Computed values

compound & symmetry & system & method & remark & result \\
\hline
rutile germanium dioxide & P4$_{2}$/mnm & oxygen vacancy defect ($\mathrm{v_{O}}$), charge +2, atom: Ge with 5 O at 1.77 to 1.87 Å, 2.1 Å from the defect & HSE06 ΔSCF on r2SCAN geometries & such values missed their lab check & Ge 2p XPS chemical shift relative to the defect-free host 1.06 eV \\
adsorbed AlH$_{3}$ on Ni(111) & - & - & optB88-vdW//rev-vdW-DF2 & the same calculation in rev-vdW-DF2 missed its lab check & adsorption energy, with more negative values meaning stronger binding -2.32 eV; E$_{f}$ relative to Al(s) and H$_{2}$(g) -1.11 eV \\
N on O's site in amorphous In-Ga-Zn oxide (In:Ga:Zn = 2:1:2) & - & at an O site originally bonded to Zn at 2.03 Å, Zn at 2.08 Å, In at 2.11 Å, In at 2.25 Å & DD-PBE0 & a learned potential made the glass; not checked against measurements, and a related check on crystals missed; a single hole may be bound too weakly; one site in one model & (1+/0) charge transition level below the CBM 1.04 eV; (0/1−) charge transition level below the CBM 1.08 eV; (1+/0) charge transition level above the VBM 2.18 eV; (0/1−) charge transition level above the VBM 2.13 eV \\
Mo(110) with 3.6×10¹⁴ cm⁻² Cl adsorbed on the terrace & - & etch step *MoOCl2 + *Cl → MoOCl3(g) (the Mo is an adatom, and takes Cl from the terrace), simulation cell with a 1.12 nm² cross-section parallel to the surface & RPBE//r2SCAN+rVV10 & not checked against measurements; a higher saddle may lie on the way; the open-shell product is less sure; the saddle may be that of another motion & overall energy barrier, desorption included (largest energy rise from any state to any later state) 3.39 eV \\
O vacancy in the vicinity of the a-InGa$_{3}$Zn$_{2}$O$_{8}$/a-HfO$_{2}$ interface & - & in the amorphous HfO$_{2}$, 0.1 Å away from interface 2 & TASK & one site in one model; one charge is only metastable; the defect moves or rebonds away from this site; a lower structure may be missing; the same calculation in HSE06 missed its lab check & thermodynamic transition level ε(+2/+1) relative to the valence band maximum of amorphous InGa$_{3}$Zn$_{2}$O$_{8}$ 4.25 eV; thermodynamic transition level ε(+2/0) relative to the valence band maximum of amorphous InGa$_{3}$Zn$_{2}$O$_{8}$ 3.09 eV \\
single Mo adatom at a square-microfacet (A-type) step on the Rh(111) surface & - & - & GGA-PBEsol & the same calculation in r2SCAN+rVV10 missed its lab check on metal adatoms; the adatom is metastable, as it's lower once it enters or rearranges the surface & adsorption energy of the adatom attached to the step from the lower terrace, free-atom reference (negative = bound) -6.955 eV \\
added indium atom in amorphous SiOₓ at x = 1.5 & - & mean over the most stable site of each cell & PBEsol on r2SCAN geometries & not checked against measurements; the glass is a bond-switching model; charge or spin leaves the guest in some cells; a charge between them is left out, as it didn't stay on the guest; inside a band & (3+/1+) charge transition level above the VBM -0.96 eV \\
layered hexagonal AlN doped with 16.7 cat% In, held flat & - & in-plane lattice fixed to that of wurtzite (0001) at +2% biaxial strain, one Al$_{40}$In$_{8}$N$_{48}$ special quasirandom structure & r2SCAN meta-GGA & not checked against measurements & lattice constant a 3.240 Å; unit-cell parameter c 4.538 Å \\
wet-etch step in which aqueous OH⁻ breaks the Si-O bond of the SiGe oxide model Si(OH)$_{3}$-OGe(OH)$_{3}$ & - & microsolvated by 3 extra waters, 1 mol/L etchant, associative route & PBE0-D3(BJ)/SMD//B3LYP-D4 & this method missed its lab check & relative Gibbs energy of the pre-reactive complex (25 °C, separated reactants as zero) -30.4 kJ mol⁻¹; first transition-state free energy with respect to infinitely separated reactants (silicon–oxygen bond formation and hydrogen transfer, 25 °C) 22.5 kJ mol⁻¹; ΔG$_{IM}$ relative to the sum of the isolated reactants (adduct intermediate, T = 25 °C) -0.1 kJ mol⁻¹; Gibbs energy of the Si–O cleavage transition state (TS2) at 25 °C measured from the reactants at infinite separation 19.8 kJ mol⁻¹; ΔG(separated reactants → product complex) at 25 °C -24.6 kJ mol⁻¹ \\
gaseous W(CO)5(NCMe)⁺ & - & doublet, cation of: (acetonitrile)pentacarbonyltungsten & ωB97X-D3(BJ) & - & length of the shortest bond between central W and ligand C 2.064 Å; longest W–C distance from the central atom to a ligand 2.099 Å; distance between W and N 2.171 Å; minimum bond angle θ(C–W–C) 84 °; largest ∠C–W–C 180 °; θ$_{min}$(C–W–N) 90 ° \\
reaction SiH$_{4}$* + Cl* → SiH$_{3}$* + HCl* on Si-terminated tetragonal MoSi$_{2}$(112) & - & - & rev-vdW-DF2 & this method missed its lab check & transition-state energy relative to the separately adsorbed reactants 1.46 eV \\
a 6-atom W cluster on a free monolayer of MoS2, with one top S in 16 missing & - & unreacted with the surface & r2SCAN+rVV10 & this method missed its lab check; the program warned about an electronic state; the flat form isn't level & energy of the heaped or upright form less the flat-lying form -1.52 eV \\
amorphous SiO2 with 4.1 OH per nm² & - & band of the O-H stretch of OH bonded to Si (one mode per cell) at the reacting site after the step O-H* + (O)2HfCl2* → (O)3HfCl* + HCl (earlier: HfCl4 binds at O-H and loses Cl as HCl, then the grafted group loses Cl as HCl to another O-H), 1.5 nm² cell & GGA-PBEsol & not checked against measurements; one small patch, and a learned potential made the glass; the product may have lower forms; rough, from few k-points & IR intensity per cell summed over both in-plane directions 46 km/mol \\
non-polar orthorhombic (Pbcn) HfO2 & - & stress-free & GGA-PBEsol & not checked against measurements & energy relative to the polar orthorhombic Pca2_1 phase 62.6 meV per formula unit \\
gaseous C2F5CH2OH & - & name: 2,2,3,3,3-pentafluoro-1-propanol & ωB97X-D3(BJ) & - & zero-point energy correction 1.928 eV \\
gas-phase fragmentation [AlH(CF$_{3}$)]⁺ (rearranged structure) → [Al(CF$_{3}$)]⁺ + H & - & - & ωB97M-V//ωB97X-D3(BJ) & not checked against measurements & D(0 K) 4.29 eV \\
substitutional Au on the Ti site in amorphous Ti$_{42}$C$_{17}$N$_{41}$ & - & averaged over the different sites & PBEsol on r2SCAN geometries & not checked against measurements; a learned potential made the glass; some hops differ from the host atom's; some hops don't start from their lowest state; sites were chosen for an easy hop of the host's atom & energy gained on bringing a Ti vacancy from far away to a neighbouring site 0.39 eV \\
tungsten-doped tetragonal HfO$_{2}$ (P42/nmc), 12.5% of cation sites occupied by W, with compensating vacancies on 6.25% of cation sites & - & fully relaxed, single Hf$_{26}$W$_{4}$O$_{64}$ SQS & r2SCAN meta-GGA & the same calculation in r2SCAN+rVV10 missed its lab check; the tetragonal cell is distorted, and is tetragonal only on average & energy relative to the polar orthorhombic Pca2_1 phase 20.7 meV per formula unit \\
supported Ag_2 cluster on bare α-Al$_{2}$O$_{3}$(0001) & - & most stable structure located, not reacted with the substrate & HSE06+D3(BJ)//r2SCAN+rVV10 & the same calculation in r2SCAN+rVV10 missed its lab check; the flat form isn't level & per-atom dissociation energy of the supported cluster into isolated adatoms 1.01 eV; dissociation energy for loss of one atom as an isolated adatom 2.01 eV; E$_{b}$ = (E$_{slab}$ + n E$_{atom}$ − E$_{cluster}$/slab)/n 1.75 eV \\
Sc$_{5}$Si$_{3}$ & P6$_{3}$/mcm & - & rev-vdW-DF2 & - & closest Sc–Sc separation 2.897 Å; shortest scandium-silicon distance 2.711 Å; closest Si–Si separation 3.335 Å \\
monoclinic HfO2(010) between TiN(001) electrodes with 3.7 more O per nm² & - & Ti atom (bonded to 2 O at 1.88 to 2.03 Å and 5 N at 2.11 to 2.56 Å; bonded to the added O; 0.4 Å outside the electrode's outer plane) at interstitial O (1.7 Å into the monoclinic HfO2(010) from the electrode's outer plane) in a stack & PBEsol ΔSCF on r2SCAN geometries & atoms' shifts narrowly missed their lab check; one small model of the interface; includes a wider rearrangement of the stack & titanium 2p3/2 photoelectron binding energy E$_{b}$ below the Fermi level, calibrated to one experimental reference line 456.61 eV; Ti 2p binding energy shift with respect to the average peak position within the electrode without the defect 1.18 eV; initial-state part of ΔE$_{B}$(Ti 2p) w.r.t. the mean E$_{B}$ of interior electrode sites with the defect absent 1.21 eV; Ti 2p CLS, final-state part (ref. electrode interior mean, no defect) -0.03 eV \\
SiHCl$_{3}$ on Si-terminated TiSi(210) (b < c < a setting) & - & - & rev-vdW-DF2 & this method missed its lab check on binding energies; some starts fell apart, so it may be short-lived & free energy of adsorption with harmonic vibrational contributions at 200 °C and 10 Pa -0.20 eV; free energy of adsorption with harmonic vibrational contributions at 300 °C and 10 Pa 0.06 eV; free energy of adsorption with harmonic vibrational contributions at 400 °C and 10 Pa 0.31 eV \\
gas-phase reaction Hf(CH3O)(MeCp)2(CH3) + SiH3NHSiH3 → Hf(N(SiH3)2)(MeCp)2(CH3) + CH3OH & - & second reactant: a molecular model of an imide bridge; surface modeled: silicon nitride & transition-state theory with Eckart tunneling on PBE0-D3(BJ)//ωB97X-D3(BJ) & not checked against measurements & log₁₀ of the second-order rate constant (cm³ molecule⁻¹ s⁻¹) in the infinite-pressure limit at 100 °C -25.1; log₁₀ of the second-order rate constant (cm³ molecule⁻¹ s⁻¹) in the infinite-pressure limit at 200 °C -23.5; log₁₀ of the second-order rate constant (cm³ molecule⁻¹ s⁻¹) in the infinite-pressure limit at 300 °C -22.4; log₁₀ of the second-order rate constant (cm³ molecule⁻¹ s⁻¹) in the infinite-pressure limit at 400 °C -21.5 \\
aqueous reaction Si(OH)F$_{2}$-OH + H$_{3}$PO$_{4}$ (Si-O bond cleavage) & - & microsolvated by 3 extra waters, 1 mol/L etchant, associative route & ωB97M-V/C-PCM//B3LYP-D4 & this method missed its lab check; in ωB97M-V/SMD it lies below a neighboring minimum, so is no barrier from that side & ΔG of TS2 vs. separated reactants (H transfer, 25 °C) 20.6 kJ mol⁻¹ \\
w-aluminum nitride & - & calcium atom occupying an aluminum lattice site ($\mathrm{Ca_{Al}}$), charge state -1, free-carrier scattering neglected, defect concentration 1 × 10²⁰ cm⁻³, directionally averaged & HSE06 (partly with r2SCAN force constants) + T-matrix and Boltzmann transport & the same calculation in r2SCAN missed its lab check on dopants that give free carriers; the defect's scattering is probably a little low & κ$_{L}$ reduction at 300 K 53 %; excess thermal resistivity at 300 K 3.3 m K/kW \\
indium gallium oxide (amorphous, 1 In per 2 Ga) & - & Ga atom (neighbours O at 1.86, 1.95, 2.04 and 2.20 Å; nearest metal In at 2.90 Å; 1.87 Å from the defect) with the most spin in its sphere at an O vacancy holding one H (charge 0; as H on metal; the missing O was bonded to 2 In and 1 Ga; nearest metals In at 1.8 Å, Ga at 1.9 Å, In at 2.4 Å, Ga at 3.2 Å and Ga at 3.3 Å) & HSE06 on r2SCAN geometries & a learned potential made the glass; it may ionize in a larger cell; this form is never the stable one in HSE06 & s-channel spin population in the atom's projector augmented-wave sphere 0.134 electrons; p-orbital spin population in the atom's PAW sphere 0.086 electrons; n$_{d}$↑ − n$_{d}$↓ in the atom's PAW sphere 0.005 electrons \\
aqueous oxidation of the Si-Ge bond of Si(GeH3)(OH)2-GeH3 (a cluster model of SiGe) by peracetic acid with HF & - & stepwise oxidation mechanism, with 3 additional explicit waters, etchant as a preformed complex at 1 M & LC-ωPBE-D3(BJ)/SMD//B3LYP-D4 & this method missed its lab check; ωB97M-V's barriers for Ge and SiGe are far above those from measured etch rates & free energy of activation ΔG$_{act}$ (25 °C, max. rise from reactants or any prior minimum) 97.2 kJ mol⁻¹; log10 k (Eyring, per bond, k in s⁻¹, 25 °C, 1 M preassociated etchant) -4.2 \\
amorphous In-Ga-Zn oxide (In:Ga:Zn = 4:2:3) & - & O atom (bonded to 3 In at 2.04 to 2.13 Å), defect-free, quenched sample 5 & LAK on r2SCAN geometries & such values missed their lab check; a learned potential made the glass & NQCC C_Q for ¹⁷O 4.70 MHz \\
CH2CC(O)CCHCHC adsorbed on Ir(111) & - & - & rev-vdW-DF2 & - & d$_{min}$(C–Ir), adsorbate C to surface Ir 1.98 Å; length of the longest C-C bond within the adsorbed species 1.51 Å; length of the C–O bond in the adsorbed state 1.22 Å \\
an isolated pair of neutral Rb and Bi atoms & - & lowest electronic state found, classical scattering by the repulsive part of the potential, by centre-of-mass energy & scalar-relativistic LDA & not checked against measurements & elastic momentum-transfer cross section Q$_{m}$ at 100 eV 5.80 Å²; elastic momentum-transfer cross section Q$_{m}$ at 300 eV 3.63 Å²; elastic momentum-transfer cross section Q$_{m}$ at 1000 eV 2.04 Å²; elastic momentum-transfer cross section Q$_{m}$ at 3000 eV 1.11 Å² \\
Cl⁻ coordination to the [PbCl(H$_{2}$O)$_{3}$]⁺ cation in water, giving neutral [PbCl$_{2}$(H$_{2}$O)] with loss of 2 H$_{2}$O & - & - & ωB97M-V/SMD//B3LYP-D4 with 12 explicit outer waters plus a DLPNO-CCSD(T) correction found without them & the same calculation in ωB97M-V/SMD missed its lab check; the method's mean absolute error on like measurements is 2.3 log units & binding constant expressed as log10 K at 25 °C -0.7 \\
an isolated pair of neutral Ge and Hf atoms & - & lowest electronic state found, relative to the separate atoms & scalar-relativistic Hartree-Fock & not checked against measurements & pair potential V(r) at r = 0.8 Å 462.8 eV; pair potential V(r) at r = 0.9 Å 282.8 eV \\